Electrons in MgScRhO4 (Imma) was studied in HSE06+SOC, where its highest power factor over relaxation time (300 K) equals 12 ×10¹⁰ W/(m K² s), its highest power factor over relaxation time (600 K) equals 35 ×10¹⁰ W/(m K² s) and its highest power factor over relaxation time (900 K) equals 57 ×10¹⁰ W/(m K² s).
Hole-type charge carriers in CaAl2C2 (P-3m1) was studied in HSE06+SOC, where its highest power factor over relaxation time (300 K) equals 20 ×10¹⁰ W/(m K² s), its highest power factor over relaxation time (600 K) equals 53 ×10¹⁰ W/(m K² s) and its highest power factor over relaxation time (900 K) equals 85 ×10¹⁰ W/(m K² s).
Conduction electrons in alpha-Na2MgPb was studied in r2SCAN+SOC (remark: The undoped crystal's own electrons and holes change the coefficient by 10 μV/K or more up to 10²⁰ per cm³ at 300 K, up to 10²⁰ at 600 K and up to 10²⁰ at 900 K, and the second set's often at heavier doping and lower temperature too. Those values, of which some even have their sign reversed, hang on the overlap, and on giving electrons and holes the same relaxation time. r2SCAN can close a real gap. HSE06 gives these bands no gap), where its highest power factor over relaxation time (300 K) equals 9.9 ×10¹⁰ W/(m K² s), its highest power factor over relaxation time (600 K) equals 32 ×10¹⁰ W/(m K² s) and its highest power factor over relaxation time (900 K) equals 56 ×10¹⁰ W/(m K² s).
Conduction electrons in β-silver selenide was studied in HSE06+SOC, where its highest power factor over relaxation time (300 K) equals 1.4 ×10¹⁰ W/(m K² s), its highest power factor over relaxation time (600 K) equals 2.4 ×10¹⁰ W/(m K² s) and its highest power factor over relaxation time (900 K) equals 4.7 ×10¹⁰ W/(m K² s).